First-principles data

Calculations on a two-dimensional crystal of Ta3VSe8 [#12] (layer count 2) with PBE+D3(BJ) yield a near-Fermi-level density of states (DOS, window half-width ≈ 0.2 eV) of 0.400 states/eV per atom.
Calculations on Au3AgIn(11-20) [#156] (d_slab = 4.6 Å) with DFT-PBE yield a surface energy σ of 0.6 J/m^2.
Calculations on W2Ta(10-10) [#164] (d_slab = 7.9 Å) with DFT-PBE yield a near-Fermi-level density of states (DOS, window half-width ≈ 0.2 eV) of 0.977 states/eV per atom.
Calculations on PtPdTe2S2 [#6] with r2SCAN+D3(BJ) yield a near-Fermi-level density of states (DOS, window half-width ≈ 0.4 eV) of 0.329 states/eV per atom.